formula & space group & method & E_form [eV per atom] & observed \\
\hline
TaMoSe & P4/nmm, no. 129 & r2SCAN+rVV10 & -0.40 & - \\
RbReO2Cl4 & P1 & r2SCAN & -1.42 & - \\
PdAuAl₄ & P4/mmm, no. 123 & r2SCAN & -0.56 & - \\
Na4Al3BS8 & C2 & r2SCAN+rVV10 & -1.27 & - \\
Nb₂Be₂Si & Fdd2, no. 43 & r2SCAN & -0.50 & - \\
MgHg₂Se₃ & P3m1, no. 156 & optB86b-vdW & -0.50 & - \\
Hf₃Se₂S₇ & P1̄, no. 2 & HSE06+D3 & -1.37 & - \\
Zr5Pb3S & P63/mcm & r2SCAN & -0.77 & - \\
Mg₃Pd₂Bi & P4/mmm, no. 123 & r2SCAN & -0.50 & - \\
Rb₃Au₃Bi₂ & R3̄m, no. 166 & r2SCAN & -0.44 & - \\
MgWP2 & P-6m2 & r2SCAN+rVV10 & -0.46 & - \\
Nb₂CSe₂ & R3̄m, no. 166 & r2SCAN+D4 & -0.89 & - \\
Tl₂ScSe₂ & R3̄m, no. 166 & PBE & -0.96 & - \\
cesium thiocyanate (CsSCN) & Pnma, no. 62 & r2SCAN & -0.56 & formation enthalpy -50 kcal/mol (298 K, thiocyanate) \\
Ti3P2H2 & R-3m & r2SCAN & -0.93 & - \\
Re₂Ga & P6₃/mmc, no. 194 & r2SCAN & -0.09 & - \\